Computed values

When WICl in P-1 is calculated with r²SCAN+rVV10, the volume is 27.7 Å³/atom.

We ran r²SCAN+U on LiMnCrF6 in P42nm and found that its largest altermagnetic splitting is 0.22 eV, its mean altermagnetic splitting is 0.040 eV and its lead of the best altermagnetic order over the best other is 0.5 meV per magnetic atom.

When CrF2 in P21/c is calculated with r²SCAN+rVV10, the calculated band gap is 1.39 eV.

When KCuScSe3 in Cmcm is calculated with HSE06, the calculated band gap is 0.00 eV.